Computed values

Ga7Al3 (C2/m) was studied in PET-OMAD-S (machine-learned potential) (remark: doubtful: it relaxed to a cell whose proportions differ from the given one's by over 8%), where its cell volume per atom equals 17 Å³ per atom.